1. bare monoclinic HfO2(001), F atom (bonded to Hf of the surface) of reacted MoF6 (split into F4Mo (on Hf and O) and 2 × F (on Hf)), coverage 0.95 per nm²: r²SCAN on r²SCAN+rVV10 geometries (remark: the surface is metastable, as it has a lower form; other products may be lower) Bader charge of F (ground state) -0.71 e, Bader charge of F (with the core hole, counting its charge) 0.03 e, adsorbate's gain of Bader electrons with the core hole (which overstates the charge transfer) 0.19
2. bare Al(111) surface, F atom (in F4W; bonded to W) of the adsorbed product of the step WF5* → WF4* + F* (earlier: WF6 dissociates at its bond to F), adsorbate coverage of 0.91 per nm²: r²SCAN on r²SCAN+rVV10 geometries (remark: not fully relaxed in its magnetic state; may be in another magnetic state; the product may have lower forms) Bader charge of F (ground state) -0.65 e, Bader charge of F (with the core hole, counting its charge) 0.00 e, adsorbate's gain of Bader electrons with the core hole (which overstates the charge transfer) 0.72
3. hydroxyl-terminated α-Al₂O₃(0001) at a bridging OH coverage of 15.3 nm⁻², F atom (in a molecule with no bond to the surface; bonded to Cl) of intact adsorbed ClF3, adsorbate coverage of 0.73 per nm²: r²SCAN on r²SCAN+rVV10 geometries Bader charge of F (ground state) -0.41 e
4. (OH + H)/Si₀.₅Ge₀.₅(100) (Si–OH and Ge–H on each dimer, alternate sides of the row), F atom (in C4F6; bonded to C; F-C 1.39 Å; one of 3 alike) of reacted hexafluorobutadiene (inserted into a surface Ge-Si bond), adsorbate coverage of 0.82 per nm²: r²SCAN on r²SCAN+rVV10 geometries (remark: one random arrangement of the alloy; other products may be lower) Bader charge of F (ground state) -0.68 e, Bader charge of F (with the core hole, counting its charge) 0.03 e, adsorbate's gain of Bader electrons with the core hole (which overstates the charge transfer) 0.28, range of the initial-state F 1s shifts over the like atoms (highest less lowest) 0.19 eV
5. m-zirconia, F incorporated on the O sublattice adjacent to Si incorporated on the Zr sublattice, charge -1, on the O site with 4 Zr at 2.15 to 2.27 Å, atom: F with 3 Zr at 2.19 to 2.29 Å, 3 O at 2.44 to 2.59 Å and 1 Si at 2.71 Å, part of the defect: r²SCAN Bader charge of F (ground state) -0.81 e
6. fluorinated wurtzite ZnO(10-10), with 11.9 F per nm², F atom (in F6W; bonded to W; one of 2 alike) of reacted WF6 (split into F5W (on O and Zn) and F (on Zn)), coverage 0.75 per nm²: r²SCAN on r²SCAN+rVV10 geometries (remark: the surface is metastable, as it has a lower form; other products may be lower; less sure, as electrons probably drifted into a level that the hole pulls down) Bader charge of F (with the core hole, counting its charge) 0.07 e, adsorbate's gain of Bader electrons with the core hole (which overstates the charge transfer) 0.27
7. cobalt (space group P6₃/mmc, #194), cleavage along a (0001) plane decorated with F interstitials, 1 F per 4 primitive in-plane unit cells (planar density 4.78 × 10¹⁴ cm⁻²), electrically neutral cell, fracture plane between layers 1.98 Å apart, F inside the crystal before fracture: GGA-PBEsol Bader charge of F -0.79 e, shortest F-Co distance 1.997 Å, magnetic moment of F 0.12 μB, expansion normal to the sheet 0.46 Å
8. fluorinated bixbyite Y₂O₃(111) at a bridging F coverage of 3.1 nm⁻², F atom (in C5HF6O2; bonded to C; 3.2 Å above the adsorbate-free surface's top heavy atom; one of 3 alike) of reacted hexafluoroacetylacetone (enol) (split into C5HF6O2 (on Y) and H (on O)), adsorbate coverage of 0.52 per nm²: r²SCAN on r²SCAN+rVV10 geometries (remark: other products may be lower) Bader charge of F (ground state) -0.66 e, Bader charge of F (with the core hole, counting its charge) 0.07 e, adsorbate's gain of Bader electrons with the core hole (which overstates the charge transfer) 0.09, range of the initial-state F 1s shifts over the like atoms (highest less lowest) 0.11 eV
9. clean (101)-oriented anatase-type TiO₂ surface, F atom (bonded to C; one of 2 alike) of intact adsorbed CHF3, adsorbate coverage of 0.86 per nm²: r²SCAN on r²SCAN+rVV10 geometries Bader charge of F (ground state) -0.66 e, Bader charge of F (with the core hole, counting its charge) 0.08 e, adsorbate's gain of Bader electrons with the core hole (which overstates the charge transfer) 0.06
10. (0001) surface of β-Si₃N₄ with OH and NH coverages of 6.0 and 6.0 nm⁻², F atom (bonded to W; one of 5 alike) of intact adsorbed WF6, adsorbate coverage of 0.67 per nm²: r²SCAN on r²SCAN+rVV10 geometries (remark: the surface is metastable, as it has a lower form; a bond of the surface opens) Bader charge of F (ground state) -0.62 e, range of the initial-state F 1s shifts over the like atoms (highest less lowest) 0.38 eV
11. Si(100)-(2×1), with one OH and one H on each dimer, and every OH on the same side of the row, F atom (bonded to Si of the surface; one of 2 alike) of reacted SF4 (split into F2S (with no bond to the surface) and 2 × F (on Si)), coverage 0.85 per nm²: r²SCAN on r²SCAN+rVV10 geometries (remark: the surface is metastable, as it has a lower form; other products may be lower) Bader charge of F (ground state) -0.85 e, Bader charge of F (with the core hole, counting its charge) -0.06 e, adsorbate's gain of Bader electrons with the core hole (which overstates the charge transfer) 0.19, range of the initial-state F 1s shifts over the like atoms (highest less lowest) 0.08 eV
12. bare Mo(110), F atom (bonded to C, and to Mo of the surface) of intact adsorbed CH3F, coverage 0.89 per nm²: r²SCAN on r²SCAN+rVV10 geometries Bader charge of F (ground state) -0.70 e, Bader charge of F (with the core hole, counting its charge) -0.05 e, adsorbate's gain of Bader electrons with the core hole (which overstates the charge transfer) 0.40
13. clean (110) surface of In₀.₅Ga₀.₅As, F atom (bonded to Ga of the surface) of reacted XeF2 (split into Xe (with no bond to the surface), F (on Ga) and F (on As)), adsorbate coverage of 0.69 per nm²: r²SCAN on r²SCAN+rVV10 geometries (remark: the alloy is an ordered stand-in; other products may be lower) Bader charge of F (ground state) -0.74 e, Bader charge of F (with the core hole, counting its charge) 0.00 e, adsorbate's gain of Bader electrons with the core hole (which overstates the charge transfer) 0.24
14. hexagonal lanthanum oxide, F incorporated on the O sublattice adjacent to Zr incorporated on the La sublattice, charge +2, on the O site with 6 La at 2.73 Å, atom: F with 5 La at 2.65 to 2.89 Å, 6 O at 2.96 to 3.18 Å and 1 Zr at 3.19 Å, part of the defect: r²SCAN Bader charge of F (ground state) -0.86 e
15. bare Pt(111), F atom (in F5W; bonded to W; F-W 1.86 Å; one of 4 alike) of the adsorbed product of the step WF6 → WF5* + F*, coverage 0.94 per nm²: r²SCAN on r²SCAN+rVV10 geometries (remark: the program warned about the relaxation's electronic state; the product may have lower forms) Bader charge of F (ground state) -0.61 e, Bader charge of F (with the core hole, counting its charge) 0.02 e, adsorbate's gain of Bader electrons with the core hole (which overstates the charge transfer) 0.64
16. TiN(001)/m-ZrO₂(010)/TiN(001) (+5.5 O/nm²), added F atom (bonded to 1 Ti at 2.08 Å and 2 Zr at 2.14 to 2.64 Å; 2.0 Å into the monoclinic ZrO2(010) from the electrode's outer plane) at F on O's site (2.0 Å into the monoclinic ZrO2(010) from the electrode's outer plane) in a stack: r²SCAN (remark: one small model of the interface) Bader charge of F (ground state) -0.79 e, gain of electrons on the atom with a core hole (in the bands within about 1 eV of the Fermi level) 0.00